Calculated properties

1. ZnSr2S3 (#62): DFT (PBEsol) shear modulus 32 GPa, Young's modulus 80 GPa
2. InGd3 (#221): r2SCAN meta-GGA ρ_calc 8.35 g/cc, ΔE vs. competing phases -18 meV atom⁻¹, E_coh per atom 4.00 eV per atom, total DOS at the Fermi energy 0.73 per eV per atom
3. Nb8Sr8O24N (#47), spin-restricted: r2SCAN meta-GGA ρ_calc 5.82 g/cc, E_coh per atom 6.42 eV per atom, total DOS at the Fermi energy 0.196 per eV per atom
4. Ba5P4 (Pnma): r2SCAN+rVV10 (remark: without LO-TO splitting) top zone-centre optical mode 368 cm-1